Task: estimate the HSE06 result for Cl on O's site in a stack of monoclinic HfO2(010) between W(110) electrodes with 5.6 more O per nm² (2.1 Å from the electrode's outer plane at interface 1, at a site bonded to 2 Hf + 2 W, 9.4×10¹³ per cm²) (remark: one site in one model; the defect moves or rebonds away from this site; includes another atom's leaving its site; includes a wider rearrangement of the stack; only its sign was checked against measurements).
Answer: change in electron barrier height, ΔΦB,n (positive = higher EWF) -0.28 eV

Q: What does r2SCAN with half a core hole give for the O atom (of those within 4 Å) whose 1s level changes most at an O vacancy (charge 0) in amorphous InGaZnO4 of low density (4.75 g/cm³) (remark: such values missed their lab check; a learned potential made the glass; some sites aren't minima in HSE06; some sites include a lasting rearrangement of the glass)?
A: The O K-edge onset shift relative to the same atom without the defect, averaged over 15 sites is -0.40 eV, the shift in the O K-edge onset energy relative to the same atom in the defect-free structure, lowest value among 15 sites is -0.97 eV, the chemical shift of the O K absorption edge onset relative to the same atom with no defect (top of the range over 15 sites) is 0.23 eV, the 1σ scatter of the energy shift of the O K-edge XAS onset over 15 sites is 0.35 eV, the O K-edge onset shift relative to the same atom without the defect, averaged over the 3 sites bonded to 2 In and 1 Ga is -0.25 eV and the shift of the onset of the O K-edge absorption (relative to the same atom without the defect, mean over the 4 sites where it's bonded to 1 In, 1 Ga and 1 Zn) is -0.62 eV.